DFT results

r²SCAN ΔSCF on r²SCAN+rVV10 geometries run on O-precovered Ru(0001) (0.25 ML, hcp sites, 2×2), S atom (bonded to 3 O and C) of intact adsorbed MeSO3H, θ = 0.99 nm⁻² (remark: its lab check passed, but had no case like this; at best metastable, as a reacted form is lower) finished: S 2p3/2 core-level binding energy (CLBE, Fermi-level reference, aligned to one measured peak) = 168.40 eV
PBEsol ΔSCF on r²SCAN+rVV10 geometries run on hydroxylated monoclinic HfO₂(1̄11) surface (2.3 terminal OH/nm², 2.3 bridging OH/nm²), S atom (in CH3O3S; bonded to 3 O and C) of the adsorbed product of the step OH* + MeSO3H → O3SMe* + H2O, θ = 0.76 nm⁻² (remark: its lab check passed, but had no case like this; the product may have lower forms) finished: S 2p3/2 XPS binding energy referred to the vacuum level of the surface before adsorption and calibrated to a single measured peak = 173.48 eV
RPBE ΔSCF on r²SCAN+rVV10 geometries run on bare Mo(110), S atom (bonded to H and C, and to 2 Mo of the surface) of intact adsorbed EtSH, coverage 0.89 per nm² (remark: its lab check passed, but had no case like this; at best metastable, as a reacted form is lower) finished: S 2p3/2 core-level binding energy (CLBE, Fermi-level reference, aligned to one measured peak) = 164.00 eV
PBEsol ΔSCF on r²SCAN+rVV10 geometries run on bare Si(100), with buckled dimers (p(2×2)), S atom (in CH3S; bonded to C, and to Si of the surface) of reacted MeSH (split into CH3S (on Si) and H (on Si)), coverage 0.85 per nm² (remark: its lab check passed, but had no case like this; other products may be lower) finished: S 2p3/2 XPS binding energy referred to the vacuum level of the surface before adsorption and calibrated to a single measured peak = 167.27 eV